A Sᵢ center in ferroelectric orthorhombic hafnium oxide (minimum-energy geometry along the jump path) was studied in DFT-PBEsol (remark: a rival form or path lies close; not checked against measurements), where its P_min (q = -2, EF at VBM), lowest principal value of the elastic dipole tensor Pij (P > 0 for expansion) equals 13.8 eV, its middle of the three eigenvalues of the elastic dipole P, charge state q = -2, Fermi level pinned at the VBM, P > 0 for expansion equals 27.2 eV and its largest principal value of the elastic dipole tensor in charge state -2 with the Fermi level at the VBM (positive for lattice expansion) equals 32.7 eV.

the SiCl₃ + H₂ abstraction channel of the gas-phase H + SiHCl₃ reaction was studied in r2SCAN-D4//ωB97X-D3(BJ), where its ΔHr(T = 298 K) equals -63.9 kJ/mol.

a rutile TiO₂ supercell (8 formula units) with 5 Hf substituting for Ti (Imm2, one SQS realization at zero stress, a ≤ b in the ideal rutile setting) was studied in r2SCAN+rVV10 (remark: this method missed its lab check; the cell is polar, so this may be a frozen ferroelectric's response; undoped rutile TiO2 comes out much too soft), where its a-axis soft-mode frequency equals 196 cm^-1, its soft-mode frequency along the b axis equals 196 cm^-1, its c-axis soft-mode frequency equals 252 cm^-1, its a-axis soft-mode contribution normalized to the a-axis ionic dielectric constant equals 0.45, its relative contribution of the soft mode to the lattice dielectric constant along b equals 0.45 and its soft-mode share of the c-axis lattice permittivity equals 0.68.

Within DFT (LDA), R-stacked bilayer WSe₂ sliding from the AbA BcB to the AbA CaC configuration (1 GPa out-of-plane compression, bottom-to-top site notation, anions capitalized) (remark: not checked against measurements) is found to have a C11 (2D, monolayer) of 133.7 N/m and a C12 (2D, monolayer) of 23.4 N/m.

Within DFT (r2SCAN), a Zn atom (bonded to 4 O; 2.82 Å from the defect) at interstitial H (charge -1; as a hydroxyl; nearest metals In at 2.5 Å, In at 2.6 Å, In at 2.8 Å, Zn at 2.8 Å and Ga at 3.0 Å) in amorphous 1:1:2 indium-gallium-zinc oxide (remark: not checked against measurements; a learned potential made the glass; metals trap two of the electrons, and in HSE06 such forms are almost never as stable as charge +1; includes a lasting rearrangement of the glass; without the cell's charged background, about 0.2 eV higher per unit of positive charge; with the core hole its sign may differ) is found to have an initial-state Zn 1s core-level binding energy shift relative to the Zn average in the defect-free film of -0.13 eV and an initial-state Zn 1s core-level binding energy shift relative to the same atom in the defect-free structure of -0.21 eV.

The reaction N (adatom) + As (top layer) → N (top layer) + As (adatom) (an adatom's exchange into the top layer) on clean AlAs(110) (1.36 nm² cell) was studied in HSE06-D3(BJ)//r2SCAN+rVV10 (remark: not checked against measurements; a lower path may exist), where its activation barrier equals 0.26 eV and its ΔE‡_rev equals 1.33 eV.

Within DFT (r2SCAN), Pd₃Te₂ (Cmcm) (r2SCAN-relaxed structure, a < c < b) is found to have a product of bulk resistivity and electron mean free path for current along a, with constant mean free path of 11.5 ×10⁻¹⁶ Ω m², a ρλ along the b axis at constant λ of 21.8 ×10⁻¹⁶ Ω m², a c-axis ρ₀λ figure of merit in the constant-mean-free-path approximation of 10.2 ×10⁻¹⁶ Ω m² and a ρ×λ figure of merit (constant mean free path, from the isotropic average of the conductivity tensor) of 13.0 ×10⁻¹⁶ Ω m².

Within r2SCAN+rVV10, one H2 molecule in normal-density amorphous SiO₂ generated by bond switching (saddle-point configuration at one amorphous cell's bottleneck, nearest atom 2.53 Å from the bottleneck center in the gas-free matrix, minimum penetrant–matrix distance H–O 2.58 Å) (remark: the glass is a bond-switching model) is found to have a net Bader charge on the molecule of 0.01 e, a bond length r of the molecule of 0.742 Å, a maximum atomic displacement of the glass of 0.08 Å and a host strain energy of 0.02 eV.